DD-PBE0 gives F on O's site in amorphous In-Ga-Zn oxide (In:Ga:Zn = 2:2:1) (at an O site originally bonded to In at 2.04 Å, In at 2.06 Å, In at 2.07 Å, Fermi level at the conduction band minimum, against ½F2 and ½O2) (remark: a learned potential made the glass; not checked against measurements; one site in one model) a formation energy (charge +1) of -0.47 eV and a formation energy (charge -1) of 0.09 eV.
DFT (r2SCAN) predicts that La-doped wurtzite GaN with La on 16.7% of cation sites ((0001) film, +3% biaxial strain, one Ga40La8N48 SQS, single-domain) (remark: the same calculation in r2SCAN+rVV10 missed its lab check) has a piezoelectric constant d33,f of a clamped film (along its normal) of 4.69 pm/V.
harmonic transition-state theory on RPBE//rev-vdW-DF2 predicts that splitting of chemisorbed SiBr2I2 into adsorbed SiBrI2 and a bromine adatom on Si-terminated WSi2(112) with the tetragonal structure has a log10 of the backward rate constant in s⁻¹ (300 °C, per site at unit coverages) of 2.5 and a log10 of the reaction probability per collision from the gas (300 °C) of -5.7.
DFT (PBEsol) predicts that Sc/F co-substituted polar orthorhombic Hf0.5Zr0.5O2, Sc at 6.25% of the cation sublattice and F at 3.12% of the anion sublattice (all stresses relaxed to zero, one SQS model Hf15Zr15Sc2O62F2, homogeneous (not domain-wall) switching with polar and spacer layers swapped) (remark: not checked against measurements; another path to the same state is lower) has a switching barrier of 105.6 meV per formula unit.
r2SCAN on HSE06 geometries predicts that aluminum-site phosphorus in wurtzite aluminum nitride [P63mc, No. 186] (charge -1, spin 1/2, about Cs symmetry, nucleus: P with 2 N at 1.77 Å, part of the defect and with the most spin) (remark: this charge is never the stable one) has a net spin on the atom (in its Voronoi cell) of 0.492 electrons.
r2SCAN+rVV10 gives (Be, Hf)-codoped w-AlN with Be on 8.33% and Hf on 8.33% of cation sites (stress-free, Al40Be4Hf4N48 SQS supercell, one configuration) a mean Bader charge of Al of 2.50 e, a mean Bader charge of Be of 1.73 e, a mean Bader charge of Hf of 2.32 e and a mean Bader charge of N of -2.42 e.
ωB97M-V/C-PCM//B3LYP-D4 predicts that the reaction of H2O2 with Ge(SiH3)3(OSiH3) in water to give H2O and Ge(SiH3)2(OSiH3)2 (1 M undissociated species in pure water, implicit solvent only) (remark: checked against only a few measurements) has a Gibbs energy of reaction at 25 °C of -438.9 kJ/mol.
transition-state theory on HSE06-D3(BJ)//r2SCAN+rVV10 predicts that the reaction HfCl4 → HfCl3* + Cl* at a full inhibitor layer of (dimethylamino)trimethylsilane (bound by SiMe3(NMe2) + H* → SiC3H9* + C2H7N; 3.4 per nm²), less one molecule per cell, on amorphous InGaZnO4 with 6.9 OH per nm² (1.16 nm² cell, gas at 10 Pa) (remark: not checked against measurements; from a constrained structure, not a true saddle; one patch of a glass that a learned potential made; the slab has a lower form; the top may be a constrained point on the way into the layer; with estimated vibrations) has a Arrhenius activation energy of the reaction from the adsorbed state (250 °C) of 0.11 eV, a log10 of the rate constant of the reaction from the adsorbed state in s⁻¹ (250 °C) of 11.1, a log10 of the reverse rate constant in s⁻¹ (250 °C) of -2.0 and a log10 of the forward rate per site in s⁻¹, ignoring the reverse reaction (250 °C) of 3.7.
r2SCAN+rVV10 with HSE06 band edges gives an argon interstitial defect in 2H-tungsten disulfide (using elemental reference phases for the atomic chemical potentials) (remark: a lower state may be missing; not converged with the cell's size; not checked against measurements) a formation energy with Fermi level in mid gap of 3.91 eV and a most stable charge with Fermi level in mid gap of 0.00 e.
ωB97M-V//ωB97X-D3(BJ) predicts that the gas-phase dissociative electron attachment e⁻ + SiMe3(vinyl) → SiMe2(vinyl)⁻ + CH3 (remark: not checked against measurements) has a thermochemical threshold energy at 0 K of 2.89 eV.
DFT (r2SCAN) gives polar o-HfO2 with 6.25% of the cations replaced by Sr and 3.12% of the O sites left vacant as compensation (ε_biax = -2%, (001) film, one Hf30Sr2O62 SQS, monodomain, axes: 1 long, 3 along P (P = 0 in fluorite)) (remark: not checked against measurements) an elastic constant C44 of 95 GPa, an elastic constant C55 of 89 GPa and an elastic constant C66 of 124 GPa.
RPBE ΔSCF on r2SCAN+rVV10 geometries gives an O atom (in CO; bonded to C) of reacted tricarbonyl(1,3-cyclohexadiene)ruthenium (split into C8H8O2Ru (on Mo and O) and CO (on Mo)) on Mo(110) with one threefold-site O atom per two top-layer Mo atoms (2×1 periodicity) (adsorbate coverage of 0.89 per nm²) (remark: not checked against measurements; other products may be lower) a core-level O 1s binding-energy shift (relative to O bonded to C in gaseous Ru(chd)(CO)3, after adding the adsorbate-free surface's work function) of -2.84 eV.
DFT (r2SCAN) gives HfO2 in space group Pca2₁ (No. 29) ((101) film, ε_biax = -1%, homogeneous ferroelectric switching with a tetragonal intermediate structure) (remark: the same calculation in r2SCAN+rVV10 missed its lab check; real films switch at far lower fields) an intrinsic coercive field from the path's steepest slope (forward) of 18.7 MV/cm and an intrinsic coercive field from the path's steepest slope (backward) of 18.4 MV/cm.
PW6B95-D3(BJ)//ωB97X-D3(BJ) gives the gas-phase reaction HfI4 + Si(OH)2(OSiH3)2 → Hf(OSi(OH)(OSiH3)2)I3 + HI (second reactant: a molecular model of a geminal silanol; surface modeled: silica) (remark: not checked against measurements; the new group bends back onto the metal, which a surface may not allow) a reaction enthalpy at 298 K of -29.9 kJ/mol.
transition-state theory on rev-vdW-DF2//r2SCAN+rVV10 (no better than guessing on published processes) predicts that the initial uptake of tricarbonyl(trimethylenemethane)ruthenium after the inhibitor (dimethylamino)trimethylsilane (100 Pa; a full layer wherever it stays) on Cu2O(100) with 5.6 bridging OH per nm² (a model of copper's native oxide) versus amorphous SiO2 with 4.1 OH per nm² (precursor at 10 Pa) (remark: this method missed its lab check on sticking probabilities; first steps on ideal surfaces, not a film's selectivity; one patch of a glass that a learned potential made; the limits are for a further step that takes 1 s or no time; the reference surface relaxed to a lower form; the slab has a lower form; this approach missed its lab check on selectivity; uptake on SiO2 is rough; uptake on oxidised Cu may be too low) has a lower limit of log10 of the uptake rate on oxidised Cu over that on SiO2 (150 °C) of -13.7, a lower limit of log10 of the uptake rate on oxidised Cu over that on SiO2 (250 °C) of -10.9, a upper limit of log10 of the uptake rate on oxidised Cu over that on SiO2 (150 °C) of -8.5 and a upper limit of log10 of the uptake rate on oxidised Cu over that on SiO2 (250 °C) of -5.4.
HSE06 on r2SCAN+rVV10 geometries gives polar o-HfO2 with 6.25% of the cations replaced by Al and 1.56% of the O sites left vacant as compensation ((001) film biaxially strained by +2%, one Hf30Al2O63 SQS, P reversal in 32 f.u., lowest path found, path unconstrained) a computed band gap (at the transition state) of 5.16 eV.
r2SCAN-D4//ωB97X-D3(BJ) predicts that the gas-phase dissociative electron attachment e⁻ + SiCl2(OH) → SiCl(OH)⁻ + Cl (remark: not checked against measurements) has a thermochemical threshold energy at 0 K of 2.44 eV.
harmonic transition-state theory on r2SCAN+rVV10//rev-vdW-DF2 gives the reaction SiHCl2* → SiCl2* + H* on Si-terminated IrSi(011) (axes b < a < c) (remark: the same calculation in rev-vdW-DF2 missed its lab check on barriers; a lower path, on which other bonds change too, may exist) a log10 of the forward rate constant in s⁻¹ (200 °C) of 8.2, a log10 of the forward rate constant in s⁻¹ (300 °C) of 9.1, a log10 of the forward rate constant in s⁻¹ (400 °C) of 9.7 and a log10 of the backward rate constant in s⁻¹ (300 °C, per site at unit coverages) of 5.6.
transition-state theory on r2SCAN+rVV10 gives the reaction [C5H7O2]* + Zr(NMe2)4 → NMe2* + [C5H7O2]Zr(NMe2)3* (Zr(NMe2)4 = tetrakis(dimethylamido)zirconium) at a full inhibitor layer of acetylacetone (enol) (bound by Hacac → C5H7O2* + ½ H2; 2.7 per nm²) on bare copper(111) (1.48 nm² slab cell, gas phase at 10 Pa) (remark: not checked against measurements; from a constrained structure, not a true saddle; with estimated vibrations) a Arrhenius activation energy of the reaction from the adsorbed state (250 °C) of 0.30 eV, a log10 of the prefactor of the reaction from the adsorbed state in s⁻¹ (250 °C) of 9.2, a log10 of the rate constant of the reaction from the adsorbed state in s⁻¹ (250 °C) of 6.3 and a log10 of the forward rate per site in s⁻¹, ignoring the reverse reaction (250 °C) of -2.8.
LAK + Landauer transport gives the Σ17 (223)[1-10] symmetric tilt grain boundary in bcc Ta (remark: the same calculation in r2SCAN missed its lab check; may depend on the cell's size) a specific resistance of 0.644 fΩ m², a mean electron reflection probability of 51.3 % and a Landauer conductance per area of 0.7972 ×10¹⁵ S/m².
RPBE on r2SCAN geometries gives an extra W atom in amorphous MoN (relaxed from the largest voids, mean over sites) (remark: the same calculation in r2SCAN missed its lab check; a learned potential made the glass; other atoms move most in some hops; some hops end in hardly any well; single hops understate the barrier to diffusion) a barrier of the easiest single hop of 1.07 eV and a solution energy at the easiest hop's saddle (against bulk W) of 1.99 eV.
ωB97M-V/SMD//B3LYP-D4 with 12 explicit outer waters and a learned potential's vibrations gives the aqueous conversion of [SnF(OH)(H2O)2] (seesaw, singlet) to [SnF(OH)(H2O)] (trigonal pyramidal, singlet) (water gained or lost referenced to the liquid) (remark: not checked against measurements; unsure by about 10 kJ/mol) a standard Gibbs energy change at 25 °C of 4.0 kJ/mol.
DFT (r2SCAN) predicts that a Si dangling bond (backed by two Si and one Ge, a centre of the Pb family) near the interface of SiO2 on Si0.75Ge0.25(001) strained to Si (0.9 Å into the Si0.75Ge0.25 from interface 1, total charge -1, reaction: Si-H + H in a bond of the channel → bare Si + H2) (remark: one path at one site in one model; the bonds that change differ from those named; the products have a lower arrangement; the same calculation in HSE06 missed its lab check) has a reverse barrier of 0.71 eV and a reaction energy (final less initial state) of 0.11 eV.
hybrid DFT (HSE06) gives an O atom (bonded to 3 Hf at 2.09 to 2.11 Å; 2.2 Å into the amorphous HfO2 from the interface) in a stack of a-HfO2/a-InGaZnO4 stack (remark: one small model of the interface) an intrinsic-atomic-orbital (IAO) charge of O (ground state) of -0.78 e.
LAK on r2SCAN+rVV10 geometries predicts that 2H-phase MoS2 (P63/mmc) with 1% As-for-S substitution (dopant concentration 3.7×10²⁰ cm⁻³) (layered bulk, periodic dopants (q = 0), undoped r2SCAN+rVV10 cell, w/o SOC) (remark: not checked against measurements) has a Fermi level below the valence band edge (undoped host with as many holes in rigid bands) of 0.243 eV and a density of states at the Fermi level (undoped host with as many holes in rigid bands) of 2.3e+21 per eV per cm³.
r2SCAN+rVV10 gives one Ne atom on free-standing graphene with a six-atom hole (one ring) whose 6 rim atoms each carry one H (in the physisorbed state) a distance from the sheet's mid-plane of 2.02 Å, a lateral distance from the defect's centre of 0.01 Å, a Bader charge of Ne of -0.01 e, a shortest distance from the guest Ne to the sheet's H of 2.72 Å, a largest displacement of an atom of the sheet of 0.02 Å and a net spin moment of 0.00 μB.
DFT (r2SCAN) gives a Zn atom (neighbours O at 1.94, 1.96, 1.99 and 2.11 Å; nearest metal Zn at 2.89 Å; 3.43 Å from the defect) at interstitial H (charge 0; as H on metal; nearest metals Zn at 1.7 Å, Zn at 1.7 Å, Ga at 2.9 Å, Zn at 3.0 Å and Zn at 3.1 Å) in a-Ga-Zn-O (cation ratio Ga:Zn = 1:5) (remark: a learned potential made the glass; the structure isn't a minimum in HSE06; the isotropic part lacks core polarization; this form is never the stable one in HSE06) an isotropic ⁶⁷Zn hyperfine coupling of -9.2 MHz, a principal ⁶⁷Zn hyperfine value (smallest in size) of -8.0 MHz, a principal ⁶⁷Zn hyperfine value (middle in size) of -8.7 MHz and a principal ⁶⁷Zn hyperfine value (largest in size) of -11.0 MHz.
LAK ΔSCF on r2SCAN geometries predicts that a Zn atom (neighbours O at 1.97, 2.04, 2.06 and 2.25 Å; H at 1.66 Å; nearest metal Zn at 2.98 Å; 1.66 Å from the defect) at interstitial H (charge -1; as H on metal; nearest metals Zn at 1.7 Å, Ga at 1.7 Å, Zn at 2.8 Å, Zn at 2.9 Å and Ga at 3.1 Å) in amorphous In-Ga-Zn-O (In:Ga:Zn = 5:1:3) (remark: not checked against measurements; a learned potential made the glass; usually not the lowest form at this charge; includes a lasting rearrangement of the glass; without the cell's charged background, about 0.2 eV higher per unit of positive charge) has a core-level Zn 2p binding-energy shift (relative to its element's mean in the defect-free film) of -0.18 eV.
r2SCAN+rVV10//rev-vdW-DF2 predicts that cyclo[CH2CH2CH2CH2CH2CH]* on Si-terminated hexagonal MoSi2(10-11) (remark: the same calculation in rev-vdW-DF2 missed its lab check) has a formation energy (against CH4(g) and H2(g)) of 3.99 eV.
r2SCAN-D4//ωB97X-D3(BJ) gives the DEA reaction of an isolated Pb(OH) molecule yielding Pb⁻ and neutral OH (remark: not checked against measurements) a thermochemical threshold energy at 0 K of 2.18 eV.
LAK on r2SCAN geometries gives an O atom (of a hydroxyl; neighbours Zn at 1.95 Å (which has 4 O), Zn at 1.98 Å (4 O), In at 2.28 Å (4 O); H at 1.030 Å; 1.03 Å from the defect) at interstitial H (charge -1; as a hydroxyl; nearest metals Zn at 2.3 Å, Zn at 2.3 Å, Zn at 2.4 Å, Zn at 2.5 Å and Zn at 2.7 Å) in a-In-Zn-O (cation ratio In:Zn = 1:3) (remark: such values missed their lab check; a learned potential made the glass; it may ionize in a larger cell; metals trap two of the electrons, and in HSE06 such forms are almost never as stable as charge +1; includes a lasting rearrangement of the glass) a quadrupole coupling C_Q of ¹⁷O of -3.59 MHz and a field-gradient asymmetry η of 0.04.
hybrid DFT (HSE06) gives the silicon–vacancy complex (Si_{Ga}–V_{P}) in zinc-blende gallium phosphide (lowest-energy structure taken separately for each charge) (remark: the pair may not be bound; it may have changed its form; not checked against measurements) a transition level above the valence band top at -2% biaxial strain in the (001) plane in the most favourable orientation (+2/0) of 0.521 eV.